Calculated properties

* AuFe₄Mo in F4̄3m, +2% biaxial strain parallel to (001), zero out-of-plane strain: DFT (PBEsol) (remark: doubtful) density of states N(E) averaged over approximately EF ± 0.2 eV 0.773 states/eV per atom, spin polarization around the Fermi energy -3.53 %, largest local magnetic moment (spin contribution) 1.863 Bohr magnetons, E_strain 13.99 meV per atom, average in-plane stress (tensile positive) 9.120 GPa
* Pt₅La₂Si₂ in P4/mmm: vdW-DF3-opt2 (remark: doubtful) density of states N(E) averaged over approximately EF ± 0.2 eV 0.422 states/eV per atom
* Al₂Cu₂AgNi₃ in Pmmm: DFT (PBEsol) density of states N(E) averaged over approximately EF ± 0.2 eV 0.359 states/eV per atom, G_Hill 73.11 GPa, Young's modulus E in the Hill approximation 191.9 GPa, Poisson's ratio νH in the Hill approximation 0.313, aggregate compressional wave velocity VP 5.784 km s⁻¹, aggregate shear-wave velocity VS 3.020 km s⁻¹
* AlSc₃O in Pm3̄m, under biaxial strain of -3% in the (111) plane: r2SCAN meta-GGA density of states N(E) averaged over approximately EF ± 0.2 eV 0.619 states/eV per atom, E_strain 23.63 meV per atom, average in-plane stress (tensile positive) -7.716 GPa
* PtCoY₂ in P4/mmm: LDA (VWN) density of states N(E) averaged over approximately EF ± 0.2 eV 0.648 states/eV per atom, avg. Fermi velocity vF 4.504 10⁵ m/s, spin polarization around the Fermi energy -11.37 %, largest local magnetic moment (spin contribution) 0.617 Bohr magnetons
* Ta3Ni4 in I4/mmm: MS-B86bl density of states N(E) averaged over approximately EF ± 0.2 eV 0.497 states/eV per atom
* Al4Ru2CoCu in Amm2: DFT (PBEsol) density of states N(E) averaged over approximately EF ± 0.2 eV 0.305 states/eV per atom, spin polarization around the Fermi energy -1.75 %, largest local magnetic moment (spin contribution) 0.181 Bohr magnetons
* BiNiPd₆ in P4/mmm, -1% [001] uniaxial strain: HSE06 hybrid DFT density of states N(E) averaged over approximately EF ± 0.2 eV 0.401 states/eV per atom, spin polarization around the Fermi energy -25.24 %, largest local magnetic moment (spin contribution) 1.531 Bohr magnetons
* CeHI2 in P63/mmc: r2SCAN-L density of states N(E) averaged over approximately EF ± 0.2 eV 1.404 states/eV per atom, spin polarization around the Fermi energy 100 %, largest local magnetic moment (spin contribution) 0.958 Bohr magnetons
* Al₄RuRh₂ in R3m, under biaxial strain of -1% in the (0001) plane: HISS (remark: doubtful: the average over energy may be far from the value at the Fermi level itself, and can even change the other way) density of states N(E) averaged over approximately EF ± 0.2 eV 0.381 states/eV per atom
* Mo₃V in Fm3̄m, P = 7.5 GPa: DFT-LDA density of states N(E) averaged over approximately EF ± 0.2 eV 0.536 states/eV per atom, avg. Fermi velocity vF 6.480 10⁵ m/s
* TiScSrBaO₆ in F4̄3m: DFT (PBEsol) density of states N(E) averaged over approximately EF ± 0.2 eV 0.611 states/eV per atom, G_Hill 84.50 GPa, Young's modulus E in the Hill approximation 214.2 GPa, c11 292.1 GPa, c12 84.51 GPa, c44 73.62 GPa
* WMnSe4 in C2/m: rev-vdW-DF2 density of states N(E) averaged over approximately EF ± 0.2 eV 0.620 states/eV per atom, spin polarization around the Fermi energy 1.57 %, largest local magnetic moment (spin contribution) 2.415 Bohr magnetons
* NbZrC₂ in P4/mmm: DFT (PBEsol) density of states N(E) averaged over approximately EF ± 0.2 eV 0.312 states/eV per atom, avg. Fermi velocity vF 6.752 10⁵ m/s
* In₂Cu₂PtCoZr₂ in P4̄m2: HISS density of states N(E) averaged over approximately EF ± 0.2 eV 0.167 states/eV per atom, spin polarization around the Fermi energy -6.67 %, largest local magnetic moment (spin contribution) 1.957 Bohr magnetons
* AgSbTe₂ in Amm2: DFT-LDA density of states N(E) averaged over approximately EF ± 0.2 eV 0.429 states/eV per atom, avg. Fermi velocity vF 6.623 10⁵ m/s